{"compound": "Cu2IrZr3", "space_group": "Cmmm", "method": "r²SCAN", "calculated band gap [eV]": 0.00}
{"compound": "wadeite-type SnK2Si3O9", "method": "HSE", "calculated band gap [eV]": 5.95}
{"compound": "KPbNpCl6", "space_group": "P-31c", "method": "HSE", "calculated band gap [eV]": 3.78}
{"compound": "InLiSiF6", "space_group": "P312", "method": "HSE", "calculated band gap [eV]": 4.87}